DFT results

According to r2SCAN+D3(BJ), V_In⁰ (next to 3 N) in In5N2PAs2 in Imm2 (30 atoms per supercell) has a density of states within about 0.4 eV of the Fermi energy of 0.327 states/eV per atom. According to optPBE-vdW, Ti_Ta in tantalum iridium silicide (TaIrSi) in Pnma (1 out of 8) has a density of states within about 0.4 eV of the Fermi energy of 0.378 states/eV per atom. At the SG4 level, V_Tl⁰ in CaTl3 intermetallic in Pm-3m (32 atoms per supercell) (remark: doubtful) shows a density of states within about 0.4 eV of the Fermi energy of 0.609 states/eV per atom. According to r²SCAN, Ni_Pt (next to 4 Mo and 8 Pt) in MoPt3 intermetallic in Pmmm (Ni doping level: 4.17%) has a density of states within about 0.4 eV of the Fermi energy of 0.757 states/eV per atom. At the HSE level, V_Mn⁰ in Mn2Zn5Ga intermetallic in Pbam (32 atoms per supercell) shows a density of states within about 0.4 eV of the Fermi energy of 0.319 states/eV per atom, a spin polarization near EF of -27.44 %, a net spin magnetic moment per cell of 24.42 μB and a maximum atom-resolved spin moment of 3.995 μB. According to optB88-vdW, Cd_Si in A15 Nb3Si (1 out of 8) has a density of states within about 0.4 eV of the Fermi energy of 1.092 states/eV per atom. According to r²SCAN, Cd_Ga in barium manganese gallium germanide (BaMnGa2Ge) in P2/m (1 out of 12) has a density of states within about 0.4 eV of the Fermi energy of 0.369 states/eV per atom. At the HSE level, SrRh2Zn2 intermetallic in Fmmm shows a density of states within about 0.4 eV of the Fermi energy of 0.314 states/eV per atom. According to SCAN+rVV10, Ti12HfIn3 in Imm2 has a density of states within about 0.4 eV of the Fermi energy of 1.150 states/eV per atom. At the r2SCAN+SOC level, TiRh4Al5 in P4/mmm shows a density of states within about 0.4 eV of the Fermi energy of 0.349 states/eV per atom. At the AM05 level, Fe_Al (11-fold site) in delta-Pd2Al3 in P-3m1 (1 out of 18) shows a density of states within about 0.4 eV of the Fermi energy of 0.350 states/eV per atom, a spin polarization near EF of -20.20 %, a net spin magnetic moment per cell of 3.328 μB and a maximum atom-resolved spin moment of 3.036 μB. At the r²SCAN level, a neutral Hf-on-Pd antisite (12-fold site) in Hf3Pd4 in R-3 (28-atom cell) shows a density of states within about 0.4 eV of the Fermi energy of 0.702 states/eV per atom.